DFT results

formula & space group & case & experiment & theory & remark & result \\
\hline
CsAuTe2Se & C2/c & (100) surface, 9.7 Å film & - & PBEsol & - & ionization potential 4.52 eV \\
CrNi$_{5}$(110) & P4/mmm & film 5.2 angstroms in thickness & - & PBEsol+SOC & doubtful & net moment 0.56 μB per atom \\
Fe$_{2}$RhAu & - & (100)-cut slab, ~8 Å slab cut parallel to {110} of the tetragonal parent structure, with Zn occupying the outermost Au sites & - & PBEsol & - & net moment 1.64 μB per atom \\
Zr$_{3}$PdAu$_{2}$Zn$_{3}$ & P$\bar{6}$2m & - & - & LDA & - & density of states within about 0.4 eV of the Fermi level 0.695 states/eV per atom \\
ordered Ga$_{0.5}$Al$_{0.5}$Sb & Pmm2 & gallium-site tin (site 3 of 3), 1 out of 6 & - & r²SCAN & - & lattice constant a 4.419 Å; lattice constant b 4.396 Å; lattice constant c 18.54 Å; mean distance from the doped site to its 4 nearest neighbours 2.860 Å; change in volume per atom 2.890 % \\
In$_{6}$PSb$_{5}$ & C2 & - & - & SevenNet-0+D3(BJ) (machine-learned potential) & - & shear modulus (Hill average) 11.16 GPa; Young's modulus (Hill average) 30.84 GPa; Poisson's ratio (Hill average) 0.381; Vickers hardness (empirical estimate) 1.686 GPa; longitudinal speed of sound in a polycrystal 3.248 km/s; transverse speed of sound in a polycrystal 1.423 km/s \\
Ca2PbBr6 & P-31m & (10-10) surface, 12.6 Å film & - & PBEsol+D3(BJ) & - & electron affinity 2.93 eV \\
TaNi$_{5}$ & Cmmm & tantalum-site scandium, 1 out of 6 & - & PBEsol & - & density of states within about 0.4 eV of the Fermi level 0.975 states/eV per atom \\
V$_{2}$Au(001) & C2/m & film 11.8 angstroms in thickness & - & r²SCAN & - & mean distance to the nearest neighbour 2.547 Å; distance between the film's outermost nuclei 10.53 Å; shortest distance between two atoms 2.467 Å \\
MgAg$_{2}$SiS$_{4}$ & I$\bar{4}$2m & silicon-site bismuth, 1 out of 4 & - & rSCAN & - & theoretical widest gap near the Fermi level 1.379 eV; theoretical gap between filled and empty levels 0.000 eV \\
PdRhSe$_{3}$ & R$\bar{3}$ & - & - & PBEsol & - & density of states within about 0.2 eV of the Fermi level 0.613 states/eV per atom; shear modulus (Hill average) 26.61 GPa; Young's modulus (Hill average) 74.26 GPa; elastic constant C11 173.5 GPa; elastic constant C12 108.0 GPa; elastic constant C13 102.4 GPa \\
RuAgO4 & C2/c & Mn substituting for Ru, 1 in 4 & - & HSE06 & - & substitution energy -0.40 eV \\
CdSbO$_{2}$Cl(110) & P2$_{1}$/m & film 13.2 angstroms in thickness & - & r²SCAN & - & electron affinity 3.57 eV \\
Nb$_{5}$Mo$_{4}$Cu(110) & P4/mmm & film 9.1 angstroms in thickness & - & r2SCAN+SOC & - & theoretical band gap 0.00 eV \\
Ti2Ni & Fd-3m & - & a = 11.29 Å (E9_3) & PBEsol & - & lattice constant a 11.14 Å \\
Rb2PdHg2Cl8 & C2/m & neutral Hg-on-Rb antisite, 26-atom cell & - & PBEsol & - & net spin moment of the cell 0.937 μB; largest spin moment on one atom 0.376 μB \\
Sc4GeS2 & P21/m & Al substituting for Ge, 1 in 4 & - & r2SCAN+rVV10 & - & substitution energy 1.45 eV \\
Ga$_{3}$Bi$_{2}$SbSe$_{6}$Te$_{3}$ & P31m & - & - & PET-OMAD-S (machine-learned potential) & doubtful: it includes the strain energy of another functional's geometry & energy of formation -0.29 eV per atom \\
Ba$_{2}$Al & I4/mmm & aluminum-site zinc, 1 out of 9 & - & optB88-vdW & - & density of states within about 0.4 eV of the Fermi level 0.870 states/eV per atom \\
ordered K$_{0.5}$Rb$_{0.5}$Co$_{2}$Se$_{2}$ & Cmmm & - & - & PBEsol+DMFT & - & largest lasting moment of a d shell in the paramagnet 0.652 μB; largest instantaneous moment of a d shell 1.583 μB; mass enhancement of the quasiparticles 1.890 \\
ordered Zn$_{0.6}$Cd$_{0.4}$S$_{0.8}$Se$_{0.2}$ & P1 & - & - & HSE06 & - & density 4.610 g/cm³; mean distance to the nearest neighbour 2.402 Å; lattice constant a 5.670 Å; lattice constant b 6.904 Å; lattice constant c 6.931 Å; mean distance from Cd to its 4 nearest neighbours 2.555 Å \\
Au$_{3}$Ag$_{5}$In$_{4}$ & P3m1 & neutral gold-on-silver antisite defect (next to 6 Ag and 6 In), 48-site supercell & - & PBEsol & - & density of states within about 0.4 eV of the Fermi level 0.303 states/eV per atom \\
magnesium sulfide (MgS) & Cm & - & - & AM05 & - & mean electron mass 0.26 electron masses \\
Ca2Pd3AuSi4 & P-4m2 & Cd substituting for Au, 1 in 4 & - & r2SCAN+SOC & - & substitution energy 0.92 eV \\
cobalt(III) chloride (CoCl$_{3}$) & - & neutral chlorine vacancy defect in a sheet, 32-site supercell & - & HSE06 & doubtful: the cell may not be fully relaxed & theoretical widest gap near the Fermi level 1.591 eV; theoretical gap between filled and empty levels 1.591 eV \\
lead(IV) sulfide (PbS$_{2}$) & Pa$\bar{3}$ & lead-site aluminum, 1 out of 16 & - & HSE06 & - & theoretical widest gap near the Fermi level 1.142 eV; theoretical gap between filled and empty levels 0.000 eV \\
NiPdIr4Si4 & C2/m & - & - & r²SCAN & - & energy of formation -0.57 eV per atom \\
ordered Sc$_{2}$Hf$_{0.5}$Ti$_{0.5}$O$_{5}$ & Cm & scandium-site cadmium (site 1 of 4), 1 out of 12 & - & N12 & - & net spin moment of the cell 1 μB; largest spin moment on one atom 0.442 μB \\
SrCaSi4 & P-3m1 & (11-20) surface, 3.9 Å film & - & r²SCAN & doubtful: the gap is so narrow that the bands may be crossed or inverted & theoretical smallest direct gap 0.292 eV \\
Ba$_{3}$CaRu$_{2}$O$_{9}$ & P$\bar{3}$m1 & ruthenium-site iron, x_Fe = 16.7% & - & PBEsol+DMFT & - & largest lasting moment of a d shell in the paramagnet 2.970 μB; largest instantaneous moment of a d shell 3.216 μB \\
HfZrSn2S8 & I-4m2 & neutral Hf interstitial, 24-atom cell, from the pure elements & - & PET-OMat-S+D3(BJ) (machine-learned potential) & - & defect formation energy -2.01 eV \\
Mn$_{3}$Ge & R$\bar{3}$m & - & - & r²SCAN & - & transverse speed of sound in a polycrystal 3.307 km/s; elastic Debye temperature 457.6 K \\